YCuOS(11-20) slab (space group R3m, No. 160), thickness t = 9.5 Å by PBEsol -> surface energy 0.99 J/m2
Bi2TeSe(11-20) slab (space group R-3m, No. 166), thickness t = 7.0 Å by PBEsol -> surface energy 0.38 J/m2
Sn3Bi2 (space group P-3m1), (0001) surface, 21.0 Å film by r²SCAN+SOC (remark: doubtful: it includes the strain energy of another functional's geometry) -> surface energy 0.12 J/m2
PdSe2 (space group Pa-3), (010) surface, 9.4 Å film by PET-OMat-S (machine-learned potential) -> surface energy 0.20 J/m2
SnZnO3(001) slab (space group C2/m, No. 12), thickness t = 12.0 Å by optB86b-vdW+U (remark: doubtful: it includes the strain energy of another functional's geometry) -> surface energy 0.92 J/m2
SnO2 (space group P3221), (0001) surface, 10.6 Å film by PBE -> surface energy 0.47 J/m2
antifluorite Na2O(111) slab, thickness t = 16.0 Å by MACE-MPA-0 (machine-learned potential) -> surface energy 0.30 J/m2
karrooite (Ti2MgO5), (001) surface, thickness t = 15.2 Å by LDA (remark: doubtful: it includes the strain energy of another functional's geometry) -> surface energy 1.59 J/m2
Ga2CO (space group R3m), (11-20) surface, 6.6 Å film by SevenNet-l3i5 (machine-learned potential) -> surface energy 1.16 J/m2
InAl(101) slab (space group P4/mmm, No. 123), thickness t = 10.3 Å by PBE -> surface energy 0.40 J/m2
ZnNaSb(100) slab (space group P4/nmm, No. 129), thickness t = 6.6 Å by WC -> surface energy 0.53 J/m2
L21 InCu2Lu(110) slab, thickness t = 4.6 Å by PET-OMat-S (machine-learned potential) -> surface energy 1.12 J/m2
Fe2Pt3Ni (space group P2/m), (001) surface, 13.2 Å film by RPBE (remark: doubtful: it includes the strain energy of another functional's geometry) -> surface energy 1.57 J/m2
AlYO3(11-20) slab (space group R-3c, No. 167), thickness t = 5.3 Å by PBEsol -> surface energy 1.33 J/m2
Nb2CN(11-20) slab (space group P-6m2, No. 187), thickness t = 8.9 Å by PBE (remark: doubtful: it includes the strain energy of another functional's geometry) -> surface energy 2.69 J/m2
Fe2BaPAs(100) slab (space group I4mm, No. 107), thickness t = 3.8 Å by WC (remark: doubtful: it includes the strain energy of another functional's geometry) -> surface energy 1.60 J/m2
bcc Fe (space group Im-3m), (111) surface, 11.3 Å film by EAM (force field) -> surface energy 2.00 J/m2; vs measured: Fe (Im-3m): mean surface energy 2 J/m²
CuSe2(010) slab (space group Pnnm, No. 58), thickness t = 12.2 Å by PET-OMAD-S (machine-learned potential) -> surface energy 0.23 J/m2
wurtzite CdS (space group P63mc), (10-10) surface, 18.2 Å film by SCAN (remark: doubtful: it includes the strain energy of another functional's geometry) -> surface energy 0.42 J/m2
In4AlSb5 (space group Cm), (010) surface, 9.1 Å film by PBEsol -> surface energy 0.45 J/m2
Fe3Co(110) slab (space group P4/mmm, No. 123), thickness t = 7.9 Å by PBEsol -> surface energy 2.77 J/m2
TaLaO4(110) slab (space group C2/m, No. 12), thickness t = 7.7 Å by PBE -> surface energy 0.38 J/m2
WAl5 (space group P6322), (10-10) surface, 12.6 Å film by LDA -> surface energy 2.25 J/m2
Cd3Be2S4Te(100) slab (space group I-4m2, No. 119), thickness t = 7.7 Å by PBE+D3(BJ) (remark: doubtful: it includes the strain energy of another functional's geometry) -> surface energy 0.45 J/m2